DFT results

Calculations on the (001) surface of La6Co13Sn (space group I4/mcm) (ending in half a plane of Sn over 2 La) with r2SCAN meta-GGA yield a tensile surface stress τ averaged over in-plane directions of -0.1 N/m.
Calculations on Agᵢ migration in cubic SiC (space group F-43m, no. 216) (3C, q = +1) with r2SCAN meta-GGA yield a three-dimensional migration energy of 1.06 eV.
Calculations on Sn migration by the interstitial mechanism in ZrO2 (space group P21/c) (monoclinic, charge 0) with HSE06 hybrid DFT yield a migration barrier height along [1 0 1] of 1.99 eV.
Calculations on PrCo2P2 (space group I4/mmm) with r2SCAN meta-GGA yield an average volume per atom of 15.4 Å³ per atom.
Calculations on a single Cu ↔ In site swap in cubic Cu₆InO₈ (space group Fm-3m, no. 225) (charge: 0) with r2SCAN meta-GGA yield a ΔE for site exchange of a nearby atom pair of 2.92 eV.
With r2SCAN meta-GGA, we obtain for a randomly mixed alloy of B₀.₆₃₃Ni₀.₃₆₇As (space group F-43m, no. 216) a formation energy of 0.03 eV atom⁻¹.
With r2SCAN meta-GGA, we obtain for the cubic UPt₄Au(110) surface (space group F-43m, no. 216) (terminated by half a plane of Pt over UPt₂Au) a work function Φ of 4.58 eV.
With r2SCAN meta-GGA, we obtain for a neutral V_Li center in trigonal Li₂NbF₆ (space group P-31m, no. 162) (Li-rich) an unrelaxed formation energy E_f of 3.30 eV.